DFT results

We ran RPBE//rev-vdW-DF2 on Cl elimination from cyclo[CH(SiCl<sub>2</sub>)CHCHCHCH]* to cyclo[CH(SiCl)CHCHCHCH]* + Cl* on C49-TiSi<sub>2</sub>(021) with Si termination (axes a < c < b) and found that its E<sub>a</sub> from the adsorbed reactant is 0.39 eV.
We ran optB88-vdW//rev-vdW-DF2 on the reaction Pt(CH<sub>2</sub>CHCH<sub>2</sub>)<sub>2</sub>* → Pt(CH<sub>2</sub>CHCH<sub>2</sub>)(CH<sub>2</sub>CHCH)* + H* on Si-terminated PtSi(011) (axes b < a < c) precovered with 17.7 Pt per nm² (simulation cell of 1.58 nm² in the surface plane) (remark: the same calculation in rev-vdW-DF2 missed its lab check on clean surfaces' barriers; the surface itself rearranges; DFT didn't follow the whole path) and found that its E<sub>a</sub> from the adsorbed reactant is 1.41 eV.